Computed values

## NH4Cu3W2S8 in R3m
HSE06+D3 results
volume: 21.7 Å³/atom

## Zr3Sb in I-4
r2SCAN results
volume: 23.2 Å³/atom

## NbW2B in Pmmn
r2SCAN results
volume: 13.7 Å³/atom

## InNbO3 in P2/c
PBEsol results
volume: 16.4 Å³/atom